Simulation summary

DFT-LDA predicts that Fe7InN2 (No. 225) (+1.5% biaxial strain in the (001) plane) has a mean density of states in a window of roughly ±0.2 eV centred on E_F of 1.138 states/eV per atom, a spin polarization near the Fermi level of -20.60 % and a maximum spin magnetic moment on a single atom of 2.938 Bohr magnetons.
HISS predicts that IrCuC4 (No. 65) has a mean density of states in a window of roughly ±0.2 eV centred on E_F of 0.221 states/eV per atom.
DFT (PBEsol) predicts that NiCu5 (No. 164) has a mean density of states in a window of roughly ±0.2 eV centred on E_F of 0.453 states/eV per atom, a spin polarization near the Fermi level of -7.57 % and a maximum spin magnetic moment on a single atom of 0.193 Bohr magnetons.
SOGGA gives CoSc2O (No. 166) (-3% uniaxial strain along [0001], other dimensions held) a mean density of states in a window of roughly ±0.2 eV centred on E_F of 0.633 states/eV per atom, an average Fermi velocity of 3.434 10⁵ m/s, a strain energy per atom of 10.04 meV atom⁻¹ and an axial stress under uniaxial loading (tensile positive) of -8.324 GPa.